{"formula": "hafnium zirconate", "sg": "Pc", "case": "Si-H pair (Si_Hf–H_i), polar orthorhombic phase, Hf and Zr in alternate (001) planes, charge -1, C1 symmetry, local vibrational mode: the highest of 6, mainly a stretch of Si-H", "xc": "DFT-r2SCAN", "mode kinetic energy fraction on the defect H": 0.97, "mode kinetic energy fraction on the defect Si": 0.03}
{"formula": "cassiterite (stannic oxide)", "case": "Gd-for-Sn substitution", "xc": "DD-RSH-CAM", "remark": "a lower state may be missing; this method missed its lab check on levels", "luminescence band width at 300 K for capture of an electron by the defect with charge 0 [eV]": 0.70}